Calculated properties

monoclinic Ba2BiLaO6 in C2/m by HSE12 -> lowest q = 0 optical phonon frequency ν_opt (minus sign if imaginary) 55.27 1/cm
rhombohedral AlAs2B4P3 in R3m, 6 GPa by r²SCAN (remark: without LO-TO splitting) -> maximum zone-center phonon frequency (no LO-TO splitting) 800 1/cm
Pb3ZnSe4 in Amm2 by WC (remark: without LO-TO splitting) -> maximum zone-center phonon frequency (no LO-TO splitting) 171 1/cm
BaSrScSbO6 in Cm by r²SCAN -> calculated energy gap 4.37 eV
orthorhombic BaCa2F6 in Immm by PBEsol (remark: without LO-TO splitting) -> maximum zone-center phonon frequency (no LO-TO splitting) 365 1/cm
hexagonal GeSi in P-6m2 by r²SCAN -> lowest q = 0 optical phonon frequency ν_opt (minus sign if imaginary) 77.75 1/cm, κL (⊥ c, 300 K) 93.34 W m⁻¹ K⁻¹, lattice thermal conductivity (κxx + κyy + κzz)/3 at 300 K with one isotope per element 100.9 W m⁻¹ K⁻¹
rhombohedral Br6CaNa2Sn in R3 by r2SCAN+SOC -> atomic volume 31.9 Å3/atom
cubic AuCuMgTi in F-43m by r²SCAN -> electron-phonon mass enhancement parameter λ 0.385, electron mean free path λ (300 K) 4.717 nm
tetragonal AlZn2 in I4/mmm by PBEsol -> density of electronic states g(E) within roughly 0.2 eV on either side of the Fermi level 0.270 states/eV per atom, average vF 13.38 10⁵ m/s
tetragonal FH2RbSr in P4/mmm by CAM-B3LYP (remark: without LO-TO splitting) -> maximum zone-center phonon frequency (no LO-TO splitting) 1101 1/cm
tetragonal N5Nb4 in I4/m by MACE-MPA-0 (machine-learned potential) (remark: without LO-TO splitting) -> maximum zone-center phonon frequency (no LO-TO splitting) 508 1/cm
rhombohedral AlAs2In6P5 in R3m by PET-OMat-S (machine-learned potential) -> lowest q = 0 optical phonon frequency ν_opt (minus sign if imaginary) 28.87 1/cm, directionally averaged lattice thermal conductivity κL at 300 K 23.79 W m⁻¹ K⁻¹, κL (⊥ c, 300 K) 26.30 W m⁻¹ K⁻¹, c-axis lattice thermal conductivity at 300 K 18.76 W m⁻¹ K⁻¹, lattice thermal conductivity (κxx + κyy + κzz)/3 at 300 K with one isotope per element 23.86 W m⁻¹ K⁻¹
tetragonal Cd4S5Sn in I4/mmm, 1 GPa by PET-OMAD-S (machine-learned potential) (remark: without LO-TO splitting) -> maximum zone-center phonon frequency (no LO-TO splitting) 269 1/cm
monoclinic Cu2In2S3Se2Zn in Cm by r²SCAN -> atomic volume 22.1 Å3/atom
tetragonal Ag2PbS4Zn in I-4, biaxially strained by -1% in the (001) plane by r²SCAN (remark: doubtful: the gap is so narrow that the bands may be crossed or inverted) -> calculated energy gap 0.03 eV
cubic CaF6Ge in Fm-3m by vdW-DF2 (remark: without LO-TO splitting) -> maximum zone-center phonon frequency (no LO-TO splitting) 614 1/cm